Simulation summary

* SrAl₂Ga₂S₇ in P1̄, #2: r²SCAN+rVV10 alloy formation enthalpy from the C2/c parent compounds SrGa₄S₇ and SrAl₄S₇ 2.079 meV/atom